Calculated properties

compound & case & method & remark & result \\
\hline
rock salt AlN with Mg on 4.17% of the cation sites and Zr on 4.17% of the cation sites & stress-free, one quasi-random Al44Mg2Zr2N48 cell & PBEsol & not checked against measurements & cell length a 4.090 Å \\
the reaction CNH2* → CNH* + H* on Al/Sc-terminated Al3Sc(111) & - & optB88-vdW//rev-vdW-DF2 & the same calculation in rev-vdW-DF2 missed its lab check & activation energy from the adsorbed reactant 1.16 eV \\
low-density a-InGaZnO$_4$ model with ρ = 5.24 g·cm⁻³ & O atom (bonded to 1 Ga and 2 Zn; 3.36 Å from the defect) at an O vacancy holding two H (charge +2; as one H on metal and a hydroxyl; the missing O was bonded to 2 Ga and 1 Zn; nearest metals Ga at 1.7 Å, Ga at 1.9 Å, In at 4.0 Å, Ga at 4.0 Å and Zn at 4.2 Å) & r²SCAN & not checked against measurements; a learned potential made the glass; without the cell's charged background, about 0.2 eV higher per unit of positive charge; with the core hole its sign may differ & ΔE$_B$(O 1s, initial state) with respect to the pristine-film O average -0.12 eV; initial-state O 1s core-level binding energy shift relative to the same atom in the defect-free structure 0.18 eV \\
the gas-phase reaction BH2(NEtMe) → BH3 + MeN=CHMe & - & transition-state theory on ωB97M-V//PBE0-D3(BJ) & not checked against measurements; the saddle lies below the separated products & log10 k$_{uni}$ (s⁻¹) in the high-pressure limit at 200 °C -9.8; log10 k$_{uni}$ (s⁻¹) in the high-pressure limit at 300 °C -5.7; log10 k$_{uni}$ (s⁻¹) in the high-pressure limit at 400 °C -2.9 \\
amorphous Ta$_2$O$_5$ film surface with an areal OH density of 4.7/nm² & tricarbonyl(trimethylenemethane)ruthenium adsorbed on a full inhibitor layer of (dimethylamino)trimethylsilane (bound by SiMe3(NMe2) + H* → SiC3H9* + C2H7N; 3.9 per nm²), slab cell with a surface area of 1.27 nm² & HSE06-D3(BJ)//r2SCAN+rVV10 & not checked against measurements; one patch of a glass that a learned potential made; the slab has a lower form & adsorption energy for molecular (undissociated) adsorption, negative if favorable -0.57 eV \\
amorphous indium zinc oxide (1:3 In:Zn) with one O replaced by Cl & charge -1, as a chloride ion, with two electrons trapped near it, with Cl bonded to In at 2.40 Å, In at 2.55 Å & r²SCAN & a learned potential made the glass; in a larger cell the conduction band may take its electrons & ω$_{max}$ of the defect (harmonic, host fixed) 319 1/cm; Bader charge of that Cl -0.61 e \\
isolated neutral Pd–Pb atom pair & lowest state identified, spin-unrestricted SCF & scalar-relativistic r2SCAN & - & mean-square total spin ⟨S²⟩ at a distance of 0.4 Å 0.00; mean-square total spin ⟨S²⟩ at a distance of 0.45 Å 0.00; mean-square total spin ⟨S²⟩ at a distance of 0.5 Å 2.01; mean-square total spin ⟨S²⟩ at a distance of 0.6 Å 1.00; mean-square total spin ⟨S²⟩ at a distance of 0.7 Å 2.01; mean-square total spin ⟨S²⟩ at a distance of 0.8 Å 2.01 \\
interstitial oxygen near the interface between Si$_4$O$_5$N$_2$ and Si(001) & 1.0 Å into the Si from interface 2, bonded to 2 Si at charge 0 & TASK & one site in one model; shallow levels aren't counted & charge state stable for all Fermi levels in the Si band gap 0.00 e \\